Q: What does DLPNO-CCSD(T)/CBS//B3LYP-D4 plus ωB97M-V/SMD solvation give for the aqueous oxidation of the Si-C bond of SiF3-CH3 (a cluster model of a low-k organosilicate) by HO2⁻ (3 further explicit waters, etchant at 1 mol/L, multistep oxidation) (remark: this method missed its lab check; B3LYP-D4 and ωB97M-V disagree, so the saddle may be misplaced)?
A: The Gibbs energy barrier at 25 °C (largest rise from the reactants or any minimum reached first, even off the path) is 98.6 kJ/mol and the log10 of the Eyring rate per bond in s⁻¹ (25 °C, 1 mol/L of etchant) is -4.5.

Q: What does r2SCAN-D4/SMD//B3LYP-D4 give for the Si-N bond-breaking reaction in wet etching of silicon nitride by aqueous HF plus H$_3$O⁺ (cluster model Si(NH$_2$)(OH)$_2$-NH$_2$) (3 further explicit waters, etchant at 1 mol/L, its parts already together, an alternative to the lowest path found, associative path) (remark: this method missed its lab check; ωB97M-V's Si-N barriers are far below those from measured etch rates)?
A: The Gibbs energy barrier at 25 °C (largest rise from the reactants or any minimum reached first) is 50.5 kJ/mol.

Q: What does r2SCAN-D4/SMD//B3LYP-D4 give for cleavage by OH⁻ in water of the Si–N bond of a corner SiF-NH unit in the silicon nitride cage cluster Si$_4$(NH)$_6$ with its remaining corners capped by H (3 further explicit waters, etchant at 1 mol/L, associative path) (remark: this method missed its lab check; ωB97M-V's Si-N barriers are far below those from measured etch rates)?
A: The Gibbs energy barrier at 25 °C (largest rise from the reactants or any minimum reached first) is 48.1 kJ/mol and the log10 of the Eyring rate per bond in s⁻¹ (25 °C, 1 mol/L of etchant) is 4.4.

Task: estimate the r2SCAN-D4/SMD//B3LYP-D4 result for OH⁻-mediated Ga–P bond scission in the GaP model cluster Ga(OH)$_2$(H$_2$O)-PH$_2$ in water (6 further explicit waters, etchant at 1 mol/L, an alternative to the lowest path found, hydrolysis) (remark: this method missed its lab check; the metal has fewer neighbors than in many solids, so may react far more easily than its film; the metal may hold too few waters; ωB97M-V's barriers on metals are below measured ones).
Answer: Gibbs energy barrier at 25 °C (largest rise from the reactants or any minimum reached first) 90.5 kJ/mol